Computed values

formula, symmetry, system, theory, size of cubic forces relative to harmonic forces in per cent for classical thermal motion, percent 4-phonon contribution to τ⁻¹ of heat-carrying phonons, percentage contribution of tunneling to thermal conductivity
Y6NiSi2S14, "P3, No. 143", temperature: 600 K, r²SCAN, 23, 10, 32
SrZn2O3, Immm, at 300 K, r²SCAN, 19, 11, 10